| compound | space group | case | functional | remark | formation enthalpy [eV atom⁻¹] |
|---|---|---|---|---|---|
| Li2AgTaSe2S2 | Fmm2 | - | DFT-LDA | doubtful: it includes the strain energy of another functional's geometry | -0.8 |
| AlSn | P-6m2, hexagonal | - | DFT-LDA | - | 0.1 |
| BiScZr | I4/mmm, tetragonal | - | revTPSS | doubtful: it includes the strain energy of another functional's geometry | -0.6 |
| ordered Sn0.5Si2.5C | Pmm2, orthorhombic | - | SCAN+rVV10 | - | 0.6 |
| VPtS4 | P-3m1 | - | r²SCAN+rVV10 | - | -0.8 |
| IrTeBr | R3m | - | rVV10 | - | -0.3 |
| Hg2PbS2Se | C2, monoclinic | - | rev-vdW-DF2 | - | -0.3 |
| MoS2SnTe2 | P-6m2, hexagonal | - | HSE06 hybrid DFT | doubtful: it includes the strain energy of another functional's geometry | -0.2 |
| BaCdLaSrTe4 | Imma, orthorhombic | Imma-ordered, unlike-pair fraction 100% | r²SCAN+SOC | doubtful: it includes the strain energy of another functional's geometry | -1.5 |
| CGe6PbSi6 | Cm, monoclinic | - | r2SCAN meta-GGA | - | 0.2 |
| Al3Rh3Si | R-3m, rhombohedral | - | optB86b-vdW | doubtful: it includes the strain energy of another functional's geometry | -0.8 |
| YScAl2N4 | I-4m2 | - | GGA-PBEsol | - | -1.5 |
| Fe7Mn3 | P3m1 | - | MACE-MPA-0 (machine-learned potential) | - | 0.0 |
| CsGeBiI6 | P-31c | - | GGA-PBEsol | - | -0.9 |
| AgHfPd | I4mm, tetragonal | - | GGA-PBEsol | - | -0.5 |
| CaCd2O4Sn | P1, triclinic | - | r2SCAN meta-GGA | doubtful: it includes the strain energy of another functional's geometry | -1.7 |
| C3Nb2Zr2 | C2/m, monoclinic | - | r2SCAN meta-GGA | - | -0.9 |
| NiW | Pm-3m, cubic | - | GGA-PBEsol | - | 0.3 |
| GeHfPt | Pnma, orthorhombic | - | SCAN | - | -1.1 |
| ordered Ga0.875Al0.125Te | P3m1, trigonal | - | rVV10 | - | -0.3 |
| ordered SnS0.5Te0.5 | P4/mmm, tetragonal | - | HSE06 hybrid DFT | doubtful: it includes the strain energy of another functional's geometry | -0.2 |
| AgAlCuPt | Pmmm, orthorhombic | - | r2SCAN meta-GGA | - | -0.4 |
| NbSbZr2 | P4/mmm, tetragonal | - | r2SCAN meta-GGA | - | -0.5 |
| Sc5RhAu4 | P4/mmm | - | GGA-PBEsol | - | -0.8 |
| Br6Li2Zr | P-31m, trigonal | - | HSE06+D3(BJ) | doubtful: it includes the strain energy of another functional's geometry | -1.8 |
| NbCr3Al2C2 | P3m1 | - | PET-OMat-S (machine-learned potential) | - | -0.2 |
| Ge6TiZr2 | C222, orthorhombic | - | HSE06 hybrid DFT | - | -0.5 |
| Hf3NV | C2/m, monoclinic | - | PET-OMAD-S (machine-learned potential) | - | -0.7 |
| tantalum digermanide (TaGe2) | I4/mmm, tetragonal | - | PET-OMat-S (machine-learned potential) | - | -0.2 |
| palladium monoselenide (PdSe) | P63/mmc, hexagonal | - | DFT-LDA | - | -0.3 |
| MoWZr2S8 | P3m1 | - | r²SCAN-L | doubtful: it includes the strain energy of another functional's geometry | -1.2 |
| AuCuHfIn | F-43m, cubic | - | r2SCAN meta-GGA | - | -0.3 |